Ru$_2$Ni$_2$Cu$_3$ (space group R3m), (11$\bar{2}$0) facet, 5.1 Å slab | GGA-PBEsol | mean distance to the nearest neighbour: 2.421 Å | distance between the film's outermost nuclei: 3.647 Å | shortest distance between two atoms: 2.393 Å
Cs2AgGaCl6 (space group Fm-3m), (110) surface, 10.8 Å film | HSE | surface energy: 0.15 J/m2
Sr$_2$Cu (space group I4/mmm), (100) facet, 9.5 Å slab | GGA-PBEsol | density of states within about 0.2 eV of the Fermi level: 0.955 states/eV per atom
Pd$_5$AuAl$_6$ (space group P2/m), neutral Al vacancy (V$_{\mathrm{Al}}$) (next to 6 Al, 2 Au and 6 Pd), 24-atom host supercell | r²SCAN | mean outward shift of the defect site's first shell of neighbours: -0.014 Å | largest shift of a host atom: 0.099 Å
SnGe$_2$Si$_9$ (space group Cm), Ga at the Sn position (Ga$_{\mathrm{Sn}}$), 1 out of 4 | HSE (remark: doubtful: it includes the strain energy of another functional's geometry) | substitution energy: 0.19 eV
HfZrTiPd$_2$Ni$_2$As$_4$ (space group Pm), neutral Hf vacancy (V$_{\mathrm{Hf}}$), supercell size: 44 atoms, reference: pure elements | mBEEF (remark: doubtful: it includes the strain energy of another functional's geometry) | formation energy: 3.25 eV
NaCu$_3$ZrSe$_2$S$_2$ (space group Cmm2) | LDA | hole mass (harmonic mean over directions): 0.676 m_e
PtCu$_2$Al (space group C2/m) | r²SCAN+D3(BJ)-ATM | formation energy: -0.44 eV/atom
Na$_2$CdSnO$_4$ (space group P2/m), N at the O position (N$_{\mathrm{O}}$) (next to 1 Cd, 3 Na and 2 Sn), 1 out of 16 | HSE | theoretical widest gap near the Fermi level: 2.121 eV | theoretical gap between filled and empty levels: 2.121 eV | net spin moment of the cell: 1 μB | largest spin moment on one atom: 0.694 μB
BaRh$_2$F$_{12}$ (space group P$\bar{1}$), neutral Rh vacancy (V$_{\mathrm{Rh}}$), 30-atom host supercell | r²SCAN+rVV10 (remark: doubtful: the result may have an error that comes from the set-up or the analysis) | theoretical widest gap near the Fermi level: 0.620 eV
Ru$_4$Ni (space group Immm), (010) facet, 3.7 Å slab | optB86b-vdW (remark: doubtful: it includes the strain energy of another functional's geometry) | surface energy: 3.22 J/m2
ScCuSe$_2$ (space group P3m1), (11$\bar{2}$0) facet, 3.9 Å slab | r²SCAN | electron affinity: 3.78 eV
Nb2C (space group P-3m1), Ru substituting for Nb, 1 in 18 | SCAN+rVV10 | density of states within about 0.4 eV of the Fermi level: 0.445 states/eV per atom
ordered PbS0.25Se0.25Te0.5 (space group R-3m, #166), P(Se), on 1 of 4 sublattice sites | optB88-vdW (remark: doubtful: it includes the strain energy of another functional's geometry) | substitution energy: 1.79 eV
TaNbW2Se8 (space group P3m1), In substituting for W (site 2 of 2), 1 in 8 | optPBE-vdW (remark: doubtful: the cells may differ in a second way, such as a distortion that only some of them made, so their differences needn't come from the stated change) | density of states within about 0.4 eV of the Fermi level: 0.511 states/eV per atom
Cu4Si2Se5S (space group Cm) | N12 (remark: doubtful: it includes the strain energy of another functional's geometry) | energy of mixing from Cu2SiS3 and Cu2SiSe3 in the Cmc21 structure: 11.08 meV/atom
SrCaPtAl (space group R3m), Au at the Pt position (Au$_{\mathrm{Pt}}$), dopant: Au, 14.3% | r²SCAN+SOC | density of states within about 0.4 eV of the Fermi level: 0.730 states/eV per atom
Nb$_5$WC$_3$ (space group P3m1), Cr at the W position (Cr$_{\mathrm{W}}$), 1 out of 4 | r²SCAN | substitution energy: 0.69 eV
W$_2$V$_2$S$_5$Te$_3$ (space group P3m1) | mBEEF | density of states within about 0.4 eV of the Fermi level: 0.238 states/eV per atom | spin polarisation near the Fermi level: 14.65 % | largest spin moment on one atom: 1.293 μB
Co (space group P6/mmm) | PBEsol+DMFT | largest lasting moment of a d shell in the paramagnet: 0.806 μB | largest instantaneous moment of a d shell: 1.615 μB | mass enhancement of the quasiparticles: 2.309
SrHfP2 (space group R3m) | HSE | density of states within about 0.2 eV of the Fermi level: 0.062 states/eV per atom
La$_2$RhNi$_8$Al (space group Cmmm), neutral La vacancy (V$_{\mathrm{La}}$), 36-atom host supercell | r²SCAN | mean outward shift of the defect site's first shell of neighbours: -0.078 Å | largest shift of a host atom: 0.278 Å
LaIr$_6$Sn$_4$ (space group P$\bar{6}$m2), neutral Sn vacancy (V$_{\mathrm{Sn}}$) (9-fold site), 33-atom host supercell | r²SCAN | density of states within about 0.4 eV of the Fermi level: 0.602 states/eV per atom
YTi$_6$Sn$_4$ (space group R$\bar{3}$m), (10$\bar{1}$1) facet, 14.5 Å slab | HSE | work function: 3.77 eV
CsKNaP (space group P$\bar{3}$m1), (10$\bar{1}$0) facet, 4.5 Å slab | r²SCAN | mean distance to the nearest neighbour: 3.051 Å | distance between the film's outermost nuclei: 3.933 Å | shortest distance between two atoms: 2.613 Å
Ta$_3$W (space group P4/mmm), Hf at the W position (Hf$_{\mathrm{W}}$), 1 out of 8 | rVV10 | density of states within about 0.4 eV of the Fermi level: 1.121 states/eV per atom
alpha-AgGaO$_2$ (space group R$\bar{3}$m), Sc at the Ga position (Sc$_{\mathrm{Ga}}$), 1 out of 7 | r²SCAN | lattice constant a: 3.013 Å | lattice constant c: 18.64 Å | mean distance from the doped site to its 6 nearest neighbours: 2.097 Å | change in volume per atom: 2.070 %
Au$_7$Sb$_3$ (space group C2/m), Bi at the Sb position (Bi$_{\mathrm{Sb}}$) (10-fold site), dopant: Bi, 16.7% | GGA-PBEsol | lattice constant a: 19.88 Å | lattice constant b: 3.654 Å | lattice constant c: 5.753 Å | mean distance from the doped site to its 10 nearest neighbours: 3.006 Å | change in volume per atom: 0.864 %
Y$_2$FeCo$_3$ (space group P6$_3$/mmc), (10$\bar{1}$0) facet, 13.2 Å slab | HISS | theoretical band gap: 0.00 eV
In$_2$Ga$_2$AlN$_5$ (space group Cm), neutral native N interstitial (N$_{\mathrm{i}}$), 30-atom host supercell | r²SCAN | largest shift of a host atom: 0.714 Å
double perovskite MgLa$_2$GeO$_6$, Cu at the Mg position (Cu$_{\mathrm{Mg}}$), 1 out of 4 | r²SCAN (remark: doubtful: the run may have ended in a false, metastable or unconverged electronic or spin state) | largest spin moment on one atom: 0.677 μB
W$_2$Mo$_3$S$_6$Se$_4$ (space group Cm), neutral W vacancy (V$_{\mathrm{W}}$) (next to 3 S and 3 Se), 30-atom host supercell | rVV10 (remark: doubtful: the moment doesn't fit the electron count, so bands are partly filled on this k-mesh) | net spin moment of the cell: 0.666 μB | largest spin moment on one atom: 0.127 μB